Computed values

Q: What does PBE0-D3(BJ) give for the gas-phase reaction MoCl5(SMe) → MoCl5 + SMe?
A: The d_reactant(Mo-S), leaving ligand is 2.332 Å, the total bond order to the leaving ligand (Wiberg-Mayer analysis) is 1.14, the k_rel (relaxed force constant) of the bond undergoing dissociation is 31 N/m, the sum of Bader atomic charges over the leaving ligand in the reactant is -0.06 e and the electronic dissociation energy to unrelaxed fragments is 176 kJ/mol.